Simulation summary

When Sn2Sb2Te2Se3 (Cm) is calculated with LAK (remark: doubtful: it includes the strain energy of another functional's geometry), the mixing energy relative to Sn$_{2}$Sb$_{2}$Se$_{5}$ and Sn$_{2}$Sb$_{2}$Te$_{5}$ in the Cm structure is 19.65 meV/atom.